Calculated properties

ZrMg3 [Fm-3m], ion: H, by: interstitial, directions: 3 / a learned potential (on structures that it relaxed and DFT didn't) / migration barrier for interstitial H in all three directions, by a learned potential 0.08 eV